Calculated properties

Calculations on the (110) surface of CaIrB (space group C2/m) (10.9 Å film) with HSE06 yield an E_vac − E_F of 3.64 eV.
With PBEsol, we obtain for ordered LaGa₀.₅Al₂.₅ (space group Amm2) a DOS near E_F (about ±0.4 eV) of 0.351 states/eV per atom.
With r2SCAN, we obtain for Ba4N4ClF (space group C2) a mean interatomic distance between fluorine and its 6 nearest neighbouring atoms of 3.149 Å and a mean interatomic distance between chlorine and its 6 nearest neighbouring atoms of 3.208 Å.
With HSE06, we obtain for neutral Ru on the Th site (Ru_{Th}) in ThRuSi₃ (space group I4mm) (25 atoms/cell) a DOS near E_F (about ±0.4 eV) of 0.279 states/eV per atom.
With optB88-vdW, we obtain for a (001)-oriented surface of ZrTe₂ (space group C2/m) (14.5 Å thick film) (remark: doubtful: it includes the strain energy of another functional's geometry) a γ_surf of 1.04 J/m².
With Stillinger-Weber (force field), we obtain for Cd₂Zn₂S₃Se (space group R3m) a single-crystal elastic constant C44 of 36.96 GPa, a Poisson's ratio (Voigt–Reuss–Hill average) of 0.265, a polycrystalline longitudinal sound velocity of 5.084 km/s, an isotropic aggregate V_S of 2.875 km/s and a θ_D from elastic constants of 334.4 K.
With r2SCAN, we obtain for the (11-20) surface of Ca2NiCu (space group R3m) (8.1 Å film) an E_vac − E_F of 3.00 eV.
Calculations on a 2D slab of Hf₃Ti₂S₄Se₆ (space group Cm) (layer count 2) with r2SCAN yield a valence band maximum below the vacuum level of 5.81 eV.